DFT results

transition-state theory on r2SCAN+rVV10 (no better than guessing on published processes) predicts that the initial uptake of (cyclopentadienyl)tris(dimethylamido)hafnium after the inhibitor iodoethane (100 Pa; a full layer wherever it stays) on clean (110) surface of tungsten in comparison with amorphous SiO$_2$ bearing 4.1 OH per square nanometer (precursor at 10 Pa) (remark: this method missed its lab check on sticking probabilities; first steps on ideal surfaces, not a film's selectivity; one patch of a glass that a learned potential made; the slab has a lower form; this approach missed its lab check on selectivity; uptake on W(110) is rough) has an orders of magnitude by which uptake on W(110) is faster than on SiO$_2$ at 150 °C of -10.7, an orders of magnitude by which uptake on W(110) is faster than on SiO$_2$ at 250 °C of -10.8 and an orders of magnitude by which uptake on W(110) is faster than on SiO$_2$ at 350 °C of -10.8.